First-principles data

We ran DFT (r2SCAN) on SrIrAs2 in R-3m, #166 and found that its resistivity times mean free path along worst axis is 34.3 ×10⁻¹⁶ Ω m².

We ran DFT (r2SCAN) on Ca2InRuO6 in P21/c and found that its field gradient Vzz (Ca) is -2.52 ×10²¹ V/m², its field gradient's asymmetry (Ca) is 0.36, its quadrupole coupling size (Ca) is 2.49 MHz, its highest NQR line (Ca) is 0.526 MHz, its field gradient Vzz (In) is -2.28 ×10²¹ V/m² and its field gradient's asymmetry (In) is 0.50.